r2SCAN predicts that diffusion of the interstitial H along the Σ5 (310)[001] symmetric tilt grain boundary in θ-CuAl2 (remark: not checked against measurements) has a segregation energy relative to the same defect in bulk CuAl2 (negative = favourable) of 0.02 eV. PBEsol predicts that diffusion of the Cu vacancy along the coincidence interface of Al-terminated θ-CuAl2(001) with Ti(0001) (matched at 3:15 surface cells, rotated by 15°, Ti strained by 0.1% and -3.6%) (remark: the same calculation in r2SCAN missed its lab check; an idealized interface; metastable, as the host can rebuild around the defect; not relaxed in its magnetic state; the interface was relaxed in a higher electronic state) has a segregation energy relative to the same defect in bulk CuAl2 (negative = favourable) of -0.19 eV.